First-principles data

Task: estimate the transition-state theory on RPBE with r²SCAN+rVV10's prefactor result for an isolated Cu adatom at an Ge-alloyed B-type step edge on Cu(111) (Ge in alternate edge sites) (remark: the same calculation in r2SCAN+rVV10 missed its lab check on barriers; the added element's arrangement is assumed; only a scale, as the barrier is under 3 kT).
Answer: rate constant k(250 °C) per path for terrace hops 2.2e+11 s⁻¹ and rate constant k(400 °C) per path for terrace hops 3.7e+11 s⁻¹

Q: What does transition-state theory on r²SCAN+rVV10 with PBEsol's prefactor give for Rh/Rh(111), single adatom at a B-type step (remark: this method missed its lab check on barriers; the slab's magnetism may be an artefact)?
A: The rate constant k(25 °C) per path for terrace hops is 8.7e+08 s⁻¹, the rate constant k(100 °C) per path for terrace hops is 4.2e+09 s⁻¹, the rate constant k(250 °C) per path for terrace hops is 2.5e+10 s⁻¹ and the rate constant k(400 °C) per path for terrace hops is 6.8e+10 s⁻¹.